Computed values

## LiAm(CN2)2 (P2_1/m)
r²SCAN results
total magnetic moment per atom: 0.75 μ_B/atom

## Tl2CuCoO4 (Fddd)
r2SCAN+U+rVV10 results
total magnetic moment per atom: 0.00 μ_B/atom

## HfWMn (Imma)
r²SCAN results
total magnetic moment per atom: 0.00 μ_B/atom

## Rb2Zn3PuF12 (R-3m)
r²SCAN results
total magnetic moment per atom: 0.22 μ_B/atom

## Na2YbWO4(PO4) (Ibca)
r²SCAN results
total magnetic moment per atom: 0.08 μ_B/atom

## Fe4Ni5Zn (Pmmm)
r²SCAN results
total magnetic moment per atom: 1.45 μ_B/atom

## MgFe(SeO4)2 (I-4m2)
r2SCAN+U results
total magnetic moment per atom: 0.00 μ_B/atom

## copper(II) tantalate (Pmmm)
r2SCAN+U results
total magnetic moment per atom: 0.06 μ_B/atom

## Ca2NpTaN5 (Cmc2_1)
r²SCAN results
total magnetic moment per atom: 0.00 μ_B/atom

## ZrFe2Zn20 (Fd-3m)
r²SCAN results
total magnetic moment per atom: 0.13 μ_B/atom

## Fe6CoIr (P4/mmm)
r²SCAN results
total magnetic moment per atom: 2.40 μ_B/atom

## CoPtZnAl (F-43m)
r²SCAN results
total magnetic moment per atom: 0.00 μ_B/atom

## HfCoC (P-62m)
r²SCAN results
total magnetic moment per atom: 0.00 μ_B/atom

## SrMnGa3 (I-4m2)
r²SCAN results
total magnetic moment per atom: 0.00 μ_B/atom

## Hf2CrIr (Fm-3m)
r²SCAN results
total magnetic moment per atom: 0.22 μ_B/atom

## La5Sc5Si6 (Amm2)
r²SCAN results
total magnetic moment per atom: 0.31 μ_B/atom

## WCrB (Pnma)
r²SCAN results
total magnetic moment per atom: 0.00 μ_B/atom

## Zr3Ti3Ga2Si (P-62m)
r²SCAN results
total magnetic moment per atom: 0.00 μ_B/atom

## Sc5Ni2Sn (I4/mcm)
r²SCAN results
total magnetic moment per atom: 0.04 μ_B/atom

## V13Fe3 (Amm2)
r²SCAN results
total magnetic moment per atom: 0.06 μ_B/atom

## Ti2VZn (P4/mmm)
r²SCAN results
total magnetic moment per atom: 0.60 μ_B/atom

## Fe3Co2Pt4 (C2/m)
r²SCAN results
total magnetic moment per atom: 1.62 μ_B/atom

## Sc5MgZr2 (P-1)
r²SCAN results
total magnetic moment per atom: 0.00 μ_B/atom

## CrZnAl2 (P4/mmm)
r²SCAN results
total magnetic moment per atom: 0.73 μ_B/atom